First-principles data

amorphous phase of InGaZnO4 (270 K/ps quench), H atom (of a hydroxyl; nearest O at 0.992 and 1.73 Å; its O has In at 2.18 Å (which has 6 O), In at 2.23 Å (6 O)) at interstitial H (charge -1; as a hydroxyl; nearest metals Zn at 2.6 Å, In at 2.6 Å, In at 2.7 Å, Ga at 3.0 Å and In at 3.4 Å) | r²SCAN (remark: such values missed their lab check, which had only other elements; a learned potential made the glass; metals trap two of the electrons, and in HSE06 such forms are almost never as stable as charge +1) | quadrupole coupling C_Q of ²H 0.212 MHz | field-gradient asymmetry η 0.12